## gas-phase dissociative ionization e⁻ + GaH(OiPr) → GaH⁺ + OiPr + 2 e⁻
CCSD(T)//ωB97X-D3(BJ) results
remark: not checked against measurements
thermochemical onset at 0 K: 10.93 eV

## gas-phase DEA channel IrCl(CO)2 + e⁻ → IrCl(CO)⁻ + CO
ωB97M-V//ωB97X-D3(BJ) results
remark: not checked against measurements
thermochemical onset at 0 K: -0.90 eV

## gas-phase dissociative ionization e⁻ + i-C3F7OCH3 → (CF3)2CFOCH2⁺ + H + 2 e⁻, parent molecule: heptafluoroisopropyl methyl ether
r²SCAN-D4//ωB97X-D3(BJ) results
thermochemical onset at 0 K: 12.11 eV

## gas-phase dissociative electron attachment e⁻ + GeH2Me → GeH2 + CH3⁻
B2GP-PLYP-D3(BJ)//ωB97X-D3(BJ) results
remark: not checked against measurements
thermochemical onset at 0 K: 2.20 eV

## gas-phase electron-impact dissociative ionization FCN + e⁻ → F⁺ + CN + 2e⁻, parent molecule: cyanogen fluoride
r²SCAN-D4//ωB97X-D3(BJ) results
thermochemical onset at 0 K: 22.82 eV

## gas-phase dissociative ionization e⁻ + ZrCpMe → ZrCp⁺ + CH3 + 2 e⁻
r²SCAN-D4//ωB97X-D3(BJ) results
remark: not checked against measurements
thermochemical onset at 0 K: 8.33 eV

## BH⁺ + Br + 2e⁻ channel in electron ionization of gaseous BHBr
ωB97M-V//ωB97X-D3(BJ) results
remark: not checked against measurements
thermochemical onset at 0 K: 13.26 eV

## gas-phase dissociative electron attachment e⁻ + Mg(OH)(OtBu) → Mg(OH) + OtBu⁻
PBE0-D3(BJ)//ωB97X-D3(BJ) results
remark: not checked against measurements
thermochemical onset at 0 K: 2.20 eV

## gas-phase DEA channel SnH3(SH) + e⁻ → SnH3 + SH⁻
PBE0-D3(BJ)//ωB97X-D3(BJ) results
remark: not checked against measurements
thermochemical onset at 0 K: 0.88 eV

## the gas-phase dissociative ionization e⁻ + AsH(OMe) → AsH⁺ + OCH3 + 2 e⁻
ωB97M-V//ωB97X-D3(BJ) results
remark: not checked against measurements
thermochemical onset at 0 K: 12.19 eV

## e + Ge(SH)2 → SH + Ge(SH)+ + 2e (dissociative ionization, gas phase)
CCSD(T)//ωB97X-D3(BJ) results
remark: not checked against measurements
thermochemical onset at 0 K: 10.58 eV

## dissociative attachment of a free electron to IrO(OH) (gas phase, products Ir(OH)⁻ and O)
B2GP-PLYP-D3(BJ)//ωB97X-D3(BJ) results
remark: not checked against measurements; a ground state's spin is unsure
thermochemical onset at 0 K: 4.91 eV

## the gas-phase dissociative ionization e⁻ + VO2(OH) → VO2⁺ + OH + 2 e⁻
CCSD(T)//ωB97X-D3(BJ) results
remark: not checked against measurements; some of this molecule's thresholds have a large triples correction
thermochemical onset at 0 K: 13.17 eV

## FeOF⁺ + F + 2e⁻ channel in electron ionization of gaseous FeOF2
CCSD(T)//ωB97X-D3(BJ) results
remark: not checked against measurements; some of this molecule's thresholds have a large triples correction; a ground state's spin is unsure; spin-contaminated
thermochemical onset at 0 K: 14.32 eV

## gas-phase DEA channel AuCl(PF3) + e⁻ → AuCl + PF3⁻
ωB97M-V//ωB97X-D3(BJ) results
remark: not checked against measurements
thermochemical onset at 0 K: 2.55 eV

## the gas-phase dissociative ionization e⁻ + HfCl2Br2 → HfClBr2⁺ + Cl + 2 e⁻
ωB97M-V//ωB97X-D3(BJ) results
remark: not checked against measurements
thermochemical onset at 0 K: 12.88 eV

## ion-pair production in the gas phase (e + PBr2 → PBr⁺ + Br⁻ + e)
CCSD(T)//ωB97X-D3(BJ) results
remark: not checked against measurements
thermochemical onset at 0 K: 8.28 eV

## ion-pair production in the gas phase (e + Zn(GeH3)Cl → Zn(GeH3)⁺ + Cl⁻ + e)
PBE0-D3(BJ)//ωB97X-D3(BJ) results
remark: not checked against measurements
thermochemical onset at 0 K: 7.82 eV

## the gas-phase dissociative ionization e⁻ + SiHFCl2 → SiHCl2⁺ + F + 2 e⁻
PBE0-D3(BJ)//ωB97X-D3(BJ) results
remark: not checked against measurements
thermochemical onset at 0 K: 14.26 eV

## gas-phase ion-pair formation e⁻ + Fe(CO)3(NMe3) → Fe(CO)2(NMe3)⁻ + CO⁺ + e⁻
ωB97M-V//ωB97X-D3(BJ) results
remark: not checked against measurements; a ground state's spin is unsure; spin-contaminated
thermochemical onset at 0 K: 15.66 eV

## the gas-phase dissociative electron attachment e⁻ + InMe2(CF3) → InMe2⁻ + CF3
r²SCAN-D4//ωB97X-D3(BJ) results
remark: not checked against measurements
thermochemical onset at 0 K: 1.37 eV

## gas-phase DEA channel InCl2(OH2) + e⁻ → InCl2⁻ + H2O
ωB97M-V//ωB97X-D3(BJ) results
remark: not checked against measurements
thermochemical onset at 0 K: -2.67 eV

## gas-phase dissociative electron attachment e⁻ + CuCl(C2Me2) → Cu(C2Me2)⁻ (as loosely held pieces) + Cl, C2Me2: 2-butyne
ωB97M-V//ωB97X-D3(BJ) results
remark: not checked against measurements
thermochemical onset at 0 K: 4.23 eV

## the gas-phase dissociative electron attachment e⁻ + Ga(EtCp)Me2 → GaMe2 + EtCp⁻
B2GP-PLYP-D3(BJ)//ωB97X-D3(BJ) results
remark: not checked against measurements
thermochemical onset at 0 K: 1.31 eV